LAK on r2SCAN geometries run on amorphous In-Ga-Zn oxide (In:Ga:Zn = 1:4:1), O atom (bonded to 1 In and 2 Ga; 3.59 Å from the defect) at an O vacancy holding one H (charge -1; as H on metal; the missing O was bonded to 1 In and 2 Ga; nearest metals Ga at 1.8 Å, Ga at 2.0 Å, In at 2.5 Å, Zn at 3.3 Å and Ga at 3.4 Å) (remark: such values missed their lab check; a learned potential made the glass; it may ionize in a larger cell; metals trap two of the electrons, and in HSE06 such forms are almost never as stable as charge +1) finished: electric quadrupole coupling constant C_Q of the O-17 nucleus = 4.98 MHz
DFT-HSE06 run on Hf₀.₅Zr₀.₅O₂ on Si(001) with an interfacial SiO₂ layer, Si atom (bonded to 3 O at 1.65 to 1.66 Å and 1 Si at 2.49 Å; 1.4 Å from the defect's centre; 2.8 Å into the amorphous SiO2 from the Si/SiO2 interface at the channel's lower face) at an O vacancy (charge 0; 1.7 Å into the amorphous SiO2 from the SiO2/Hf0.5Zr0.5O2 interface nearest the channel's lower face) in a stack (remark: one small model of the interface) finished: IAO partial charge on Si in the ground state = 1.40 e
PBE0-D3(BJ)//ωB97X-D3(BJ) run on dissociative electron ionisation of an isolated PH₂(NiPr₂) molecule giving neutral PH(NiPr₂), H⁺ and 2 outgoing electrons (remark: not checked against measurements) finished: E_th (thermochemical, 0 K) = 16.58 eV
optB88-vdW//rev-vdW-DF2 run on SiH3SiH2 adsorbed on Si-terminated Mo3Si(110) precovered with 7.4 Br per nm², 1.35 nm² cell (remark: the same calculation in rev-vdW-DF2 missed its lab check on clean surfaces; the layer rearranges into a higher form than its reference, and a lower one may exist; an adsorbed state may be short-lived; an adsorbate has partly split) finished: coverage-induced change in adsorption energy from the clean surface (positive if weaker) = 1.86 eV
optB88-vdW on rev-vdW-DF2 geometries run on bare (001)-oriented monoclinic WO₃ surface, ordered monolayer of the thiol C11H25NS (R-SH → RS* + H*, R = 11-aminoundecyl, H* on a surface anion), grafting density 1.84 molecules/nm², 1 per simulation cell (remark: this kind of calculation missed its lab check; such changes were mostly too negative; protons moved, so the layer isn't quite the equation's product) finished: work function shift ΔΦ on coating (vacuum-level step, excluding band bending) = -1.62 eV
r2SCAN molecular dynamics run on SiO₂ α-quartz (0001) with 9.7 Q2 silanols per nm², subsequently modified by adding 0.7 HF per nm², recoil ejection of SiF(OH) from the surface, single-trajectory MD, 18.82 eV recoil of the whole SiF(OH) group along the outward surface normal, 2 Si-O bonds to the surface, Si 3.17 Å below the highest atom, 1.44 nm² cell, 0 K, departing fragment including ligands taken along by the kicked atoms and excluding any that broke off (remark: may be off, as the trajectory didn't conserve energy well) finished: rise of the leaving fragment at t = 138.2 fs = 3.51 Å, rise of the leaving fragment at t = 175.55 fs = 4.01 Å, rise of the leaving fragment at t = 218.84 fs = 4.51 Å, rise of the leaving fragment at t = 251.13 fs = 5.02 Å, rise of the leaving fragment at t = 281.71 fs = 5.51 Å
optB86b-vdW on r2SCAN geometries run on molybdenum mononitride in No. 62, Sn_N, chemical potentials bounded by the elemental phases or spontaneous vacancy formation, competing compounds not considered (remark: not checked against measurements; the perfect host can distort, which makes this less sure) finished: solution energy of Sn under Mo-rich conditions, relative to bulk Sn = 7.94 eV, solution energy of Sn under N-rich conditions, relative to bulk Sn = 9.02 eV
DFT-r2SCAN run on wolfram in No. 223, A15 crystal, stretched in the [100] direction, cell otherwise free to relax (remark: past the first instability in r2SCAN) finished: spacing of the W-W neighbours stretched most by the load at 15% strain in tension = 2.904 Å, spacing of the W-W neighbours stretched most by the load at 17.5% strain in tension = 2.967 Å, spacing of the W-W neighbours stretched most by the load at 20% strain in tension = 3.030 Å, spacing of the W-W neighbours stretched most by the load at 22.5% strain in tension = 3.094 Å, spacing of the W-W neighbours stretched most by the load at 25% strain in tension = 3.157 Å, spacing of the W-W neighbours stretched most by the load at 27.5% strain in tension = 3.220 Å
rev-vdW-DF2 run on Si-terminated (112) slab of tetragonal MoSi₂ with H substituted at one Si site 0.5 Å below the surface, H against the vacancy wall, formation of the vacancy counted (remark: this method missed its lab check on pure metals) finished: H-for-Si substitution energy vs. ½ H₂(g) and bulk Si = 0.82 eV, energy of the impurity at this site relative to the same kind of site 4.4 Å deep (negative means more stable here) = -1.55 eV
r2SCAN+rVV10 run on substrate-free Hf₀.₅Zr₀.₅O₂ film 6 cation layers thick, cut parallel to the (001) plane of the monoclinic P21/c crystal, Hf and Zr alternating by plane, 2×1 in-plane cell, bare surfaces, substitutional Mg on Hf (1) and O vacancies (1) per 53 Å² cell, dopants in the middle of the film (remark: not checked against measurements) finished: mean doping-induced bond-vector change in cation layer 1 from the face with the higher pre-doping vacuum level = 0.25 Å, mean doping-induced bond-vector change in cation layer 2 from the face with the higher pre-doping vacuum level = 0.32 Å, mean doping-induced bond-vector change in cation layer 3 from the face with the higher pre-doping vacuum level = 0.49 Å, mean doping-induced bond-vector change in cation layer 4 from the face with the higher pre-doping vacuum level = 0.24 Å, mean doping-induced bond-vector change in cation layer 5 from the face with the higher pre-doping vacuum level = 0.09 Å, mean doping-induced bond-vector change in cation layer 6 from the face with the higher pre-doping vacuum level = 0.05 Å
DFT-PBEsol run on molybdenite (moly disulfide) in No. 194, (Ti_Mo + O_S) complex, 2H polytype, lattice fixed to experiment, defect charge -2, point group Cs finished: O–Ti bond length at the defect = 2.021 Å
binary-encounter-Bethe (BEB) theory on G0W0 levels//ωB97X-D3(BJ) run on gaseous C6H5Br, name: bromobenzene (remark: not checked against measurements) finished: ⟨σ_ion v⟩ for Maxwellian electrons at kT_e = 2 eV = 6e-16 m³/s, ⟨σ_ion v⟩ for Maxwellian electrons at kT_e = 3 eV = 4.5e-15 m³/s, ⟨σ_ion v⟩ for Maxwellian electrons at kT_e = 5 eV = 2.7e-14 m³/s, ⟨σ_ion v⟩ for Maxwellian electrons at kT_e = 10 eV = 1.3e-13 m³/s